| Formula | Theory | Remark | Activation energy (Ea) relative to the adsorbed reactant state [eV] | Transition-state energy relative to the gas-phase reactant [eV] |
|---|---|---|---|---|
| AlHI2(ads) → AlI2(ads) + H(ads) on Al/Cu-terminated θ-CuAl2(101) | rev-vdW-DF2 | this method missed its lab check | 0.27 | -1.49 |